GaN, scandium-lithium pair (Sc$_\text{Ga}$–Li$_\text{Ga}$), charge 0, spin 1, about Cs symmetry, nucleus: Ga with 4 N at 1.89 to 1.97 Å, 3.29 Å from the atom with the most spin, mean of 2 alike | PBEsol on HSE06 geometries (remark: the isotropic part lacks core polarization) | isotropic ⁶⁹Ga hyperfine coupling a -13.7 MHz | axial ⁶⁹Ga hyperfine coupling b (A∥ = a + 2b) 0.59 MHz